Calculated properties

formula & system & functional & remark & O K-edge absorption cross section at the 1st of 3 peaks [Mb] & absolute height of the 2nd of 3 peaks in the oxygen K-edge absorption spectrum [Mb] & O K-edge NEXAFS cross section at the 3rd of 3 maxima [Mb] \\
\hline
amorphous InGaZnO4 of low density (5.53 g/cm³) & O atom (neighbours Zn at 2.00 Å (which has 4 O), Zn at 2.00 Å (4 O), Zn at 2.06 Å (4 O), Zn at 2.15 Å (4 O), Zn at 2.31 Å (4 O)), defect-free, quenched sample 4, 1 eV broadening, energy scale calibrated to ZnO's measured peak & r²SCAN with half a core hole & not checked against measurements; a learned potential made the glass & 1.40 & 1.35 & 0.97 \\